At the DD-r2SCANH level, Sc2In2AlN5 (No. 160) (at 2 GPa) shows a calculated direct band gap of 3.683 eV.

According to PBEsol, MgAlNS (No. 123) has a calculated direct band gap of 0.257 eV.

According to CAM-B3LYP, Cd3HgZn2Te6 (No. 156) has a calculated direct band gap of 3.345 eV.

According to TASK, W3MoSe8 (P-6m2) has a calculated direct band gap of 1.375 eV.

According to HSE06, RbPbTlBr6 (No. 149) (+1.5% biaxial strain in the (11-20) plane) has a calculated direct band gap of 2.472 eV.

At the WC level, MgCd2SeSTe (No. 8) (+3% biaxial strain in the (001) plane) shows a calculated direct band gap of 0.914 eV.

At the GLLB-SC level, BaHfP2O8 (C2/m) (+1.5% uniaxial strain along [001], other dimensions held) shows a calculated direct band gap of 8.493 eV.

At the HSE06 level, Tl2Ga2S2TeSe (No. 6) shows a calculated direct band gap of 1.383 eV.